Simulation summary

Within PBE0-D3(BJ) on r2SCAN+rVV10 geometries, one N2 molecule in amorphous SiO2 structure of typical density obtained via bond-switching moves (at one cell's bottleneck, in a ring of 10 Si and 10 O atoms, centred 2.62 Å from the nearest atom of the undisturbed glass, closest contact N to O 2.61 Å) (remark: the same calculation in r2SCAN+rVV10 missed its lab check on average over such films; the glass is a bond-switching model) is found to have a permeation energy barrier ΔE_perm (top of the easiest pathway through the glass, with the free gas as zero) of 0.31 eV and an E_TS − E_min for diffusion (TS: highest point of the easiest path through the glass, min: lowest-energy site) of 0.61 eV. Within rev-vdW-DF2 on r2SCAN+rVV10 geometries, one HF molecule in BPSG with an atomic ratio B:P:Si = 3:2:14 (modeled as Si28B6P4O75) (remark: not checked against measurements; the glass is a bond-switching model; for the intact gas, which may also react with the glass) is found to have an energy barrier for permeation from the gas phase to the highest saddle point on the most favourable path through the glass, median across 5 simulation cells of -0.02 eV and a median E_a for diffusion (highest transition state on the easiest route through the glass vs. the most stable site, n = 5 cells) of 0.73 eV. Within r2SCAN+rVV10, one NH3 molecule in organosilicate glass (SiCOH) with two methyl groups to three Si (modelled as Si27C18O45H54) (remark: not checked against measurements; the glass is a bond-switching model; in some cells a lower path may be missing, or what the saddle joins is unconfirmed, or the barrier is only a lower bound for its path, or the top is approximate, as no saddle converged) is found to have an energy barrier for permeation from the gas phase to the highest saddle point on the most favourable path through the glass, median across 5 simulation cells of -0.06 eV, a permeation activation energy E_P including zero-point energy (highest point of the easiest path across the glass, gas-phase reference, 5-cell median) of 0.01 eV, a median E_a for diffusion (highest transition state on the easiest route through the glass vs. the most stable site, n = 5 cells) of 0.35 eV and a diffusion activation barrier E_D with zero-point vibrational energy (deepest well to the highest point on the easiest path through the amorphous matrix, median for 5 cells) of 0.38 eV. Within r2SCAN on r2SCAN+rVV10 geometries, one H2 molecule in a-Si4O5N2 (at one cell's bottleneck, in a ring of 7 Si, 3 N and 4 O atoms, centred 2.16 Å from the nearest atom of the undisturbed glass, closest contact H to O 2.17 Å) (remark: not checked against measurements; a learned potential made the glass; the top is approximate, as no saddle converged) is found to have a permeation energy barrier ΔE_perm (top of the easiest pathway through the glass, with the free gas as zero) of 0.76 eV and an E_TS − E_min for diffusion (TS: highest point of the easiest path through the glass, min: lowest-energy site) of 0.78 eV. One He atom in hydrogenated amorphous silicon-carbon alloy (a-SiC:H) with 42 at.% H (model composition Si40C44H60) (at one cell's bottleneck, in a ring of 12 Si and 12 C atoms, centred 1.6 Å from the nearest atom of the undisturbed glass, closest contact He to H 1.82 Å) was studied in rev-vdW-DF2 on r2SCAN+rVV10 geometries (remark: not checked against measurements; the glass is a bond-switching model), where its permeation energy barrier ΔE_perm (top of the easiest pathway through the glass, with the free gas as zero) equals 0.67 eV and its E_TS − E_min for diffusion (TS: highest point of the easiest path through the glass, min: lowest-energy site) equals 0.64 eV. One He atom in a-ZrO2 (at one cell's bottleneck, in a ring of 4 Zr and 4 O atoms, centred 1.62 Å from the nearest atom of the undisturbed glass, closest contact He to O 1.90 Å) was studied in PBE0-D3(BJ) on r2SCAN+rVV10 geometries (remark: not checked against measurements; a learned potential made the glass), where its permeation energy barrier ΔE_perm (top of the easiest pathway through the glass, with the free gas as zero) equals 1.54 eV and its E_TS − E_min for diffusion (TS: highest point of the easiest path through the glass, min: lowest-energy site) equals 1.38 eV.